DFT results

Calculations on the (O_i + Nb_Hf) complex in m-HfO2 (charge -2, spin 1/2, about C1 symmetry, nucleus: Hf with 8 O at 2.07 to 2.53 Å, 3.37 Å from the atom with the most spin) with PBEsol on HSE06 geometries (remark: hardly checked against measurements for such a metal; the isotropic part lacks core polarization) yield an isotropic component of the ¹⁷⁷Hf hyperfine tensor of 27.1 MHz and a ¹⁷⁷Hf anisotropic hyperfine parameter b (A∥ = a + 2b) of -0.42 MHz.